formula	theory	remark	result
Ag(100)/rhombohedral CuAlO2(01-12)	r2SCAN+rVV10	this method failed a lab check: work of separation	work of separation 0.917 J/m²
Ir(100)/MgO(100)	r2SCAN+rVV10	this method failed a lab check: work of separation	work of separation 1.09 J/m²
BaZnOS(010)/AgCuS(010)	r2SCAN+rVV10	-	work of separation 0.432 J/m²; shortest distance across 2.19 Å; interface dipole -0.725 eV
TaS2(0001)/TiSi2(111) [Fddd]	r2SCAN+rVV10	-	work of separation 0.785 J/m²; shortest distance across 2.26 Å; contact potential 1.55 eV
ZrSiO4(100) (zircon structure) covered by TiN(001)	r2SCAN+rVV10	this method failed a lab check: a work of adhesion's change between two substrates	work of separation 0.760 J/m²; work of adhesion (at most twice the metal's surface energy) 0.760 J/m²; contact angle 125 degrees
ScSb(100)/CaSe(100)	r2SCAN+rVV10	this method failed a lab check: work of separation	work of separation 1.13 J/m²
I41/amd HfSiO4(110) on Pmc21 AlGaN2(100) [wurtzite (11-20)]	r2SCAN+rVV10	-	work of separation 1.11 J/m²; shortest distance across 1.73 Å; interface dipole 0.378 eV
KCl(100)/KBrO3(11-20)	r2SCAN+rVV10	-	work of separation 0.238 J/m²; shortest distance across 2.63 Å; interface dipole -0.134 eV
Ir(001) on BeO(11−20) (wurtzite structure)	r2SCAN+rVV10	this method failed a lab check: a work of adhesion's change between two substrates	work of separation 1.09 J/m²; work of adhesion (at most twice the metal's surface energy) 1.09 J/m²; contact angle 134 degrees
NbSe2(0001)/Ti(0001)	r2SCAN+rVV10	-	work of separation 3.01 J/m²; shortest distance across 2.47 Å; contact potential 1.04 eV
Fm-3m LiI(100) on R3m InGaZnO4(11-20), fit 2	r2SCAN+rVV10	-	work of separation 0.818 J/m²; shortest distance across 1.83 Å; interface dipole -0.00739 eV
Fm-3m Li2Te(110) on Pm-3m Ca3PN(110)	r2SCAN+rVV10	-	work of separation 1.05 J/m²; shortest distance across 1.97 Å; interface dipole 1.46 eV
Mg(0001)/ErMg(110), coincidence cell 2	r2SCAN+rVV10	-	work of separation 1.65 J/m²; shortest distance across 2.90 Å; contact potential 0.0266 eV
Ag(100)/WC(10-10)	r2SCAN+rVV10	-	work of separation 2.60 J/m²; shortest distance across 2.46 Å; contact potential -1.17 eV
Fm-3m NaF(100) on I4/mcm KInTe2(211)	r2SCAN+rVV10	-	work of separation 0.304 J/m²; shortest distance across 2.28 Å; interface dipole -0.952 eV
tetragonal MoO2(001)/HfN(100)	r2SCAN+rVV10	-	work of separation 2.92 J/m²; shortest distance across 2.08 Å; contact potential 2.39 eV